Simulation summary

MgNiAl3 (P21/m)
functional: r²SCAN
density: 3.37 g/cm³
formation energy with respect to competing phases: 39 meV per atom
cohesive energy (E_coh): 3.73 eV atom⁻¹
DOS(EF): 0.35 per eV per atom

MnCo2Al4 (R-3m)
functional: r²SCAN
atomic volume: 13.2 A^3/atom

BiRe2O6 (C2/c)
functional: r²SCAN
atomic volume: 12.2 A^3/atom

L12 Cu3Ag
functional: r²SCAN
r2SCAN electron-phonon resistivity at 300 K in the lowest-resistivity direction, including any SOC correction: 2.52 μΩ cm